With PBE+D3(BJ), we obtain for a nanosheet of CdCl<sub>2</sub> (R-3m, rhombohedral) (2 layers) an energy of cleavage of 0.20 J/m².